Simulation summary

formula; symmetry; case; experiment; method; result
Sc3Al2N5; C2/m; -; -; GGA-PBEsol; "cell length a 10.14 Å; cell parameter along the b axis 3.063 Å; unit-cell edge length c 7.473 Å"
CSi; #186; +3.6% biaxial strain in the (0001) plane; unstrained CSi (4H, P63mc): a = 3.081, c = 10.085 Å; GGA-PBE; "cell length a 3.204 Å; unit-cell edge length c 10.09 Å"